DFT results

ωB97M-V//ωB97X-D3(BJ) run on gas-phase dissociative electron attachment e⁻ + SnMe2(OMe)2 → SnMe(OMe)2⁻ + CH3 (remark: not checked against measurements) finished: thermochemical threshold energy at 0 K = 0.46 eV